DFT results

- Al$_2$Ga$_2$S$_2$SeTe (Pm, #6): HSE06+D3 mixing enthalpy with respect to P3m1 GaAlTeS and P3m1 GaAlSeS 1.566 meV per atom
- Ga4Al4TeSe3S4 (P3m1): HSE06+D3 mixing enthalpy with respect to P3m1 GaAlTeS and P3m1 GaAlSeS 1.047 meV per atom